gaseous GaMe2(dmp), name: (3-dimethylaminopropyl)dimethylgallium | binary-encounter-Bethe (BEB) theory on Hartree-Fock orbitals with an ωB97M-V threshold (remark: not checked against measurements) | total ionization cross section at an incident electron energy of 10 eV: 0.359 Å² | total ionization cross section at an incident electron energy of 12 eV: 1.09 Å² | total ionization cross section at an incident electron energy of 15 eV: 3.03 Å² | total ionization cross section at an incident electron energy of 20 eV: 8.19 Å² | total ionization cross section at an incident electron energy of 30 eV: 15.9 Å² | total ionization cross section at an incident electron energy of 50 eV: 22.6 Å²
AlH(N(CH₃)₂) on Al₃Ti(110) terminated by aluminum | optB88-vdW//rev-vdW-DF2 (remark: the same calculation in rev-vdW-DF2 missed its lab check) | formation energy relative to Al(s), CH₄(g), NH₃(g) and H₂(g): 0.15 eV
low-density amorphous InGaZnO₄ (5.24 g/cm³), O atom (bonded to 1 In, 1 Ga and 1 Zn; 3.53 Å from the defect) at an O vacancy (charge 0; the missing O was bonded to 1 In and 2 Zn; nearest metals In at 1.7 Å, Zn at 1.7 Å, Zn at 2.9 Å, Ga at 3.1 Å and Ga at 3.3 Å) | r²SCAN (remark: such values missed their lab check; a learned potential made the glass) | NQCC C_Q for ¹⁷O: 5.45 MHz | ηQ: 0.56
the Σ3 (441)/(225)[1-10] asymmetric tilt grain boundary in CsCl-type RhAl | PBEsol (remark: not checked against measurements) | GB energy: 1.545 J/m^2
gas-phase reaction SiH3(CF3) → SiH3 + CF3 | a collision-limit estimate on PBE0-D3(BJ) (remark: not checked against measurements) | log10 of an upper bound on the high-pressure rate constant in s⁻¹ at 200 °C: -18.1 | log10 of an upper bound on the high-pressure rate constant in s⁻¹ at 300 °C: -11.7 | log10 of an upper bound on the high-pressure rate constant in s⁻¹ at 400 °C: -7.3
single Cu adatom on the Pd(111) surface | r2SCAN+rVV10 (remark: this method missed its lab check on metal adatoms; the slab's magnetism may be an artefact) | energy of adsorption from the free atom (negative for stable adsorption): -3.349 eV
the reaction CCCCC* → CCCC* + C* on Rh(211) | rev-vdW-DF2 (remark: not checked against measurements) | reaction energy with each species adsorbed separately: -0.97 eV
Si₂H₆ on the bare Ta-terminated θ-TaN(0001) surface, coverage 1.12 × 10¹⁴ cm⁻², molecular state | RPBE (remark: partly dissociated, with a bond stretched by over 18%; the surface is metastable, as it has a lower form; at best metastable, as a reacted form is lower in r2SCAN+rVV10) | d_min(Si_ads-Ta_surf): 2.59 Å
bare NiSi(010), in the setting Pnma, whose b is the shortest axis, Cl atom (in Cl2Sn; bonded to Sn, and to Ni of the surface) of reacted SnCl4 (split into Cl2Sn (on Ni and Si) and 2 × Cl (on Si)), coverage 0.89 per nm² | r2SCAN ΔSCF on r2SCAN+rVV10 geometries (remark: its lab check passed, but had no case like this; the thin slab distorts; the surface is metastable, as it has a lower form; other products may be lower) | binding energy Eb of the chlorine 2p3/2 level with respect to the Fermi energy after calibration to one experimental line: 198.01 eV
amorphous indium gallium zinc oxide with an atomic ratio of In:Ga:Zn = 4:1:1, O atom (bonded to 3 In; 2.81 Å from the defect) at an O vacancy (charge 0; the missing O was bonded to 3 In; nearest metals In at 1.5 Å, In at 1.9 Å, In at 2.9 Å, In at 3.5 Å and In at 3.7 Å) | r²SCAN (remark: not checked against measurements; a learned potential made the glass; the structure isn't a minimum in HSE06; with the core hole its sign may differ) | O 1s binding energy shift in the initial-state approximation, relative to the O mean in the pristine film: -0.36 eV | initial-state O 1s core-level binding energy shift relative to the same atom in the defect-free structure: -0.01 eV
Si(111):H with one H per top Si, etch step (*Si)SiF3 + HF(g) → *SiH + SiF4(g) (HF breaking the last Si-Si back bond), 1.15 nm² slab cell | r2SCAN+rVV10 (remark: not checked against measurements) | adsorption energy before reaction (negative if bound): -0.23 eV | E_rxn, isolated reactants to isolated products: -1.26 eV | ΔE from separated reactants to adsorbed products, prior to desorption: -1.37 eV | desorption energy of the volatile product: 0.10 eV
free-standing α-Al₂O₃(0001) slab (corundum, R3̄c) with 8 cation layers, 1 adsorbed HF per face per 20 Å² surface unit cell, indices based on a 4.8 × 4.8 × 13.0 Å unit cell | r2SCAN+rVV10 (remark: not checked against measurements) | surface relaxation of the metal-layer spacing d_1,2 compared with the bulk crystal (first layer outermost, mean of both surfaces): -8.1 % | surface relaxation of the metal-layer spacing d_2,3 compared with the bulk crystal (first layer outermost, mean of both surfaces): 2.4 % | surface relaxation of the metal-layer spacing d_3,4 compared with the bulk crystal (first layer outermost, mean of both surfaces): -0.2 % | surface relaxation of the metal-layer spacing d_4,5 compared with the bulk crystal (first layer outermost, mean of both surfaces): -0.2 %
polar orthorhombic (Pca21) HfO2 with Al on 6.25% of the cation sites and compensating vacancies on 1.56% of the O sites, clamped to the polar phase's (001) plane at 0% biaxial strain, in its own lowest orientation, one quasi-random Hf30Al2O63 cell | LDA (remark: not checked against measurements) | smallest pseudocubic lattice constant: 4.959 Å | intermediate axis length of the pseudocubic unit cell: 4.987 Å | longest edge of the pseudocubic cell: 5.167 Å
formation of the CrOCl₂⁺/Cl⁻ ion pair in electron collisions with free CrOCl₃ molecules | PBE0-D3(BJ)//ωB97X-D3(BJ) (remark: not checked against measurements) | thermochemical onset at 0 K: 9.19 eV
one Pt atom on free-standing graphene with a divacancy whose 4 rim atoms are each terminated by one H | rev-vdW-DF2 on r2SCAN+rVV10 geometries (remark: not checked against measurements; a trap on the path costs more to leave; the highest hop lies on one face, not in the crossing) | energy barrier for passing through the monolayer from the landing site: 0.96 eV
Al-for-Ta substitution in amorphous Ir₄₅Ta₅₅, site average | PBEsol on r2SCAN geometries (remark: the same calculation in r2SCAN missed its lab check; a learned potential made the glass; only 2 sites gave a value; sites were chosen for an easy hop of the host's atom) | relative activation energy for vacancy hopping vs Ta (barrier difference less binding): -0.03 eV
CuAu-ordered Ga₀.₅Al₀.₅As in P4̄m2, phosphorus interstitial, ordered alloy, under the most favorable growth conditions for the defect, Δμ_P = -0.24 eV relative to the elemental phase | r2SCAN with HSE06 band edges (remark: a lower state may be missing; not checked against measurements) | formation energy at the VBM for charge state +1: 2.61 eV | formation energy at the VBM for charge state 0: 3.39 eV | formation energy at the VBM for charge state -1: 4.21 eV | formation energy for EF in the middle of the band gap: 3.29 eV
amorphous indium gallium zinc oxide with an atomic ratio of In:Ga:Zn = 1:3:2, Zn atom (bonded to 5 O; 3.66 Å from the defect) at an O vacancy (charge 0; the missing O was bonded to 3 Ga; nearest metals Ga at 1.4 Å, Ga at 1.6 Å, Ga at 3.3 Å, Zn at 3.3 Å and Zn at 3.3 Å) | r²SCAN (remark: such values missed their lab check; a learned potential made the glass) | ⁶⁷Zn quadrupolar coupling constant C_Q: 14.5 MHz | ηQ: 0.24
alpha-quartz SiO2 in P3221, F on O's site next to interstitial F, charge -1, spin 1/2, about C1 symmetry, nucleus: F with 1 Si at 1.74 Å, part of the defect, 2.19 Å from the atom with the most spin | r2SCAN on HSE06 geometries (remark: this charge is never the stable one; in a test radical the isotropic part was over 25% off the all-electron value) | ¹⁹F isotropic hfc constant: 552 MHz | anisotropic hf coupling A_aniso of ¹⁹F (A∥ = A_iso + 2A_aniso): 167 MHz
amorphous In-Ga mixed oxide with a molar In-to-Ga ratio of 3:1, O atom (bonded to 2 In and 1 Ga; 3.46 Å from the defect) at interstitial H (charge -1; as a hydroxyl; nearest metals In at 2.6 Å, Ga at 2.6 Å, In at 2.8 Å, In at 2.8 Å and In at 3.1 Å) | LAK on r2SCAN geometries (remark: such values missed their lab check; a learned potential made the glass; it may ionize in a larger cell; metals trap two of the electrons, and in HSE06 such forms are almost never as stable as charge +1; includes a lasting rearrangement of the glass) | NQCC C_Q for ¹⁷O: 2.51 MHz
unsupported 5-cation-layer HfO₂ (1̄11) slab cleaved from the monoclinic P21/c phase, H₂O uptake: 2 per 44 Å² per face | r2SCAN+rVV10 (remark: not checked against measurements) | surface relaxation of the metal-layer spacing d_1,2 compared with the bulk crystal (first layer outermost, mean of both surfaces): 0.2 % | surface relaxation of the metal-layer spacing d_2,3 compared with the bulk crystal (first layer outermost, mean of both surfaces): 0.4 %
pristine Cu(111), reaction AlMe3 → AlMe2* + Me* (AlMe3 = trimethylaluminium) at a full inhibitor layer of butanethiol (bound by BuSH → C4H9S* + ½ H2; 6.1 per nm²), less one molecule per cell,, 1.48 nm² periodic slab, gas held at 10 Pa | transition-state theory on rev-vdW-DF2//r2SCAN+rVV10 (remark: not checked against measurements; from a constrained structure, not a true saddle; the product can fall back, so it assumes a further step that takes 1 s; the top may be a constrained point on the way into the layer; with estimated vibrations) | log10 of the net turnover frequency in s⁻¹ at 150 °C, neglecting competing reactions: -14.2 | log10 of the net turnover frequency in s⁻¹ at 250 °C, neglecting competing reactions: -13.9 | log10 of the net turnover frequency in s⁻¹ at 350 °C, neglecting competing reactions: -13.7
fluorine substituting for oxygen in amorphous indium gallium zinc oxide (In:Ga:Zn = 2:3:1), site-averaged, Fermi level at the conduction band minimum (n-type limit), ½F₂ and ½O₂ references | r²SCAN (remark: a learned potential made the glass; not checked against measurements; some of its traps are shallow in r2SCAN, and may ionise in a larger cell) | E^f (q = -1): 0.79 eV
Al₅W in P6₃22, W–vacancy pair on the Al sublattice | RPBE (remark: the same calculation in r2SCAN missed its lab check on diffusion in compounds; a lower path may exist) | Em in the basal plane: 1.78 eV | activation enthalpy of diffusion perpendicular to c, ΔHf + ΔHm, at stoichiometry and 300 °C: 4.48 eV | diffusion barrier within the basal plane with the lowest metastable state along the pathway as the energy zero: 1.31 eV | migration energy Em (∥ c): 2.12 eV | defect formation energy plus migration barrier along the c axis, stoichiometric crystal at 300 °C: 4.83 eV | migration energy along c, referenced to the lowest-energy metastable state on the migration path: 1.69 eV